Task: estimate the r2SCAN+rVV10, with faces that a learned potential relaxed and DFT didn't result for Sc₂KB₂O₂ (R-3m).
Answer: formation energy of a 5 nm particle, from slabs that a learned potential relaxed and DFT didn't -1.951 eV per atom

Task: estimate the r2SCAN+U result for Mn₃MoO₆ (manganese molybdenum oxide) (R-3).
Answer: volume 12 Å³/atom

Task: estimate the DFT (r2SCAN) result for AlZr₂N MAX phase.
Answer: volume 16 Å³/atom

Task: estimate the DFT (r2SCAN) result for the (10-14) surface of MoO3 (R3c).
Answer: surface energy 0.6 J/m2

Task: estimate the DFT (r2SCAN) result for RbHf₄N₅ (rubidium hafnium nitride) (P-6m2).
Answer: net magnetic moment 0.0 μB/atom

Task: estimate the DFT (r2SCAN) result for LaBiO₃ (lanthanum bismuth oxide) (R-3m).
Answer: net magnetic moment 0.0 μB/atom

Task: estimate the r2SCAN+rVV10 result for KNbSe₂ (potassium niobium selenide) (P2₁/m).
Answer: formation energy -1.2 eV/atom

Task: estimate the r2SCAN+rVV10, with faces that a learned potential relaxed and DFT didn't result for Pt₄Sr₅Sb₄Cl₂ (R-3m).
Answer: formation energy of a 5 nm particle, from slabs that a learned potential relaxed and DFT didn't -1.283 eV per atom

Q: What does DFT (r2SCAN) give for Ti3CuAu2 (P4/nmm)?
A: The formation energy is -0.4 eV/atom.

Q: What does hybrid DFT (HSE06) give for K16Hg5Te8 (P4/mmm)?
A: The calculated band gap is 1.4 eV.

Task: estimate the DFT-PBEsol result for a Pt₂GeSi(210) slab (P2₁/m).
Answer: surface energy 1.3 J/m2

Task: estimate the r2SCAN+rVV10 result for an AgCd₃PdP₃O₁₂(010) slab (C2/c).
Answer: surface energy 0.9 J/m2

Task: estimate the r2SCAN+U result for CaV₄O₉ (calcium vanadium oxide) (P4/n).
Answer: formation energy -2.7 eV/atom

Q: What does DFT (r2SCAN) give for the (210) surface of Y2MgCu2 (P4/mbm)?
A: The surface energy is 1.2 J/m2.

Task: estimate the DFT-PBEsol result for a HfB₂O₅(010) slab (P2₁/c).
Answer: surface energy 1.2 J/m2

Q: What does DFT (r2SCAN) give for Au₆AlSe₂ (gold aluminum selenide) (P2₁/m)?
A: The volume is 21 Å³/atom.